When KRbTeO3 [P-3] is calculated with DFT-HSE06, the theoretical least direct gap is 4.93 eV and the theoretical band gap with spin-orbit coupling is 4.75 eV.

When M-fergusonite praseodymium niobate is calculated with DFT-HSE06 (remark: 4f levels left out), the theoretical least direct gap is 5.43 eV.

We ran DFT-r2SCAN on AgErSe2 [P212121] (remark: 4f levels left out) and found that its theoretical least direct gap is 1.59 eV.

When AgZn2O4B [P21/c] is calculated with DFT-HSE06, the theoretical least direct gap is 3.03 eV.

When TiGeO4 [F-43m] is calculated with DFT-HSE06, the theoretical least direct gap is 6.28 eV.

We ran DFT-HSE06 on InSc3S6 [R3] and found that its theoretical least direct gap is 2.83 eV.

When GaNaK2As2 [Ibam] is calculated with DFT-HSE06, the theoretical least direct gap is 1.70 eV.

We ran DFT-HSE06 on RbAgHfTe3 [P21/m] and found that its theoretical least direct gap is 0.80 eV.